Simulation summary

Task: estimate the DFT (PBE) result for a (221)-oriented CeTa3 surface (Pm-3m).
Answer: surface energy 0.88 J/m²

Task: estimate the DFT (PBE) result for a (11-20)-oriented K2W3P3 surface (P-6m2).
Answer: surface energy 0.44 J/m²

Task: estimate the r²SCAN+rVV10 result for a (221)-oriented La3InB surface (Pm-3m).
Answer: surface energy 0.93 J/m²

Task: estimate the DFT (r2SCAN) result for a (111)-oriented LuYHg2 surface (Fm-3m).
Answer: surface energy 1.17 J/m²

Task: estimate the DFT (r2SCAN) result for a (211)-oriented Re3P7 surface (Im-3m) (another cut).
Answer: surface energy 1.03 J/m²

Q: What does r²SCAN+rVV10 give for a (10-11)-oriented ilmenite-type CuVO3 surface (R-3)?
A: The surface energy is 1.04 J/m².

Task: estimate the r²SCAN+rVV10 result for a (112)-oriented ThPd2GeSi surface (I4mm).
Answer: surface energy 1.67 J/m²

Task: estimate the DFT (r2SCAN) result for a (011)-oriented RhIn2 surface (Fddd).
Answer: surface energy 0.86 J/m²

Task: estimate the DFT (r2SCAN) result for a (211)-oriented LaSi2P2N7 surface (Pmn21) (remark: may be polar).
Answer: surface energy 1.92 J/m²

Q: What does DFT (PBE) give for a (001)-oriented RbPd2P2 surface (I4/mmm) (another cut)?
A: The surface energy is 0.46 J/m².

Task: estimate the DFT (PBE) result for a (110)-oriented Ti2Ir surface (I4/mmm).
Answer: surface energy 2.13 J/m²

Q: What does r²SCAN+rVV10 give for the (0001) surface of BaInGeH (P3m1)?
A: The surface energy is 0.42 J/m².

Task: estimate the r²SCAN+rVV10 result for a (131)-oriented OsGa2 surface (Fddd).
Answer: surface energy 2.07 J/m²

Q: What does DFT (PBE) give for a (11-21)-oriented CsTaSe3 surface (P63/mmc) (remark: perhaps lowered by a distortion)?
A: The surface energy is 0.11 J/m².

Q: What does DFT (r2SCAN) give for a (01-12)-oriented Chevrel-phase TlMo6Se8 surface?
A: The surface energy is 0.34 J/m².

Q: What does r²SCAN+rVV10 give for a (10-17)-oriented KCoO2 surface (R-3m) (no spin)?
A: The surface energy is 1.01 J/m².

Task: estimate the DFT (PBE) result for the (101) surface of Cr2B (I4/mcm) (no spin).
Answer: surface energy 3.45 J/m²

Q: What does r²SCAN+rVV10 give for the (010) surface of LiBa2LuSi2 (Pmc21)?
A: The surface energy is 0.73 J/m².

Q: What does DFT (r2SCAN) give for a (110)-oriented CsCl-type ScMg surface?
A: The surface energy is 1.18 J/m².

Task: estimate the DFT (r2SCAN) result for the (100) surface of GeSi10N12 (I-43m).
Answer: surface energy 2.67 J/m²

Q: What does r²SCAN+rVV10 give for a (10-13)-oriented molybdenum dinitride surface (P-6m2) (remark: may be polar)?
A: The surface energy is 2.76 J/m².

Task: estimate the DFT (r2SCAN) result for a (10-14)-oriented LaThN2 surface (R-3m).
Answer: surface energy 0.96 J/m²

Task: estimate the DFT (PBE) result for a (001)-oriented BaY3In4 surface (P4/mmm) (another cut).
Answer: surface energy 0.69 J/m²

Q: What does DFT (r2SCAN) give for a (0001)-oriented Sr4Pd9Ag4H2 surface (R-3m)?
A: The surface energy is 0.49 J/m².

Task: estimate the DFT (r2SCAN) result for a (011)-oriented NdLuO2Se surface (Pnnm).
Answer: surface energy 0.78 J/m²

Task: estimate the DFT (r2SCAN) result for a (20-1)-oriented HfZr2 surface (Cm).
Answer: surface energy 2.08 J/m²

Task: estimate the DFT (r2SCAN) result for the (0001) surface of KAc2Te3 (P-3m1) (another cut).
Answer: surface energy 0.49 J/m²

Q: What does DFT (r2SCAN) give for a (111)-oriented C15 LaOs2 surface?
A: The surface energy is 1.33 J/m².

Task: estimate the DFT (r2SCAN) result for a (110)-oriented platinum digermanide surface (Pnnm).
Answer: surface energy 0.99 J/m²

Q: What does r²SCAN+rVV10 give for the (0001) surface of Ba3NiRh (P-6m2)?
A: The surface energy is 0.36 J/m².

Q: What does DFT (PBE) give for a (001)-oriented LaScSi surface (P4/nmm)?
A: The surface energy is 0.57 J/m².